N on O's site near the interface of amorphous SiO2 on amorphous InGaZnO4 (model 2), 3.5 Å into the amorphous InGaZnO4 from interface 1
functional: TASK
remark: one site in one model; a metastable level in HSE06; the glass itself may hold the carrier; includes a wider rearrangement of the stack; an unsure charge correction; the same calculation in HSE06 missed its lab check
transition level above valence band of amorphous InGaZnO4 (+5/+4): 2.01 eV
transition level above valence band of amorphous InGaZnO4 (+4/+3): 2.25 eV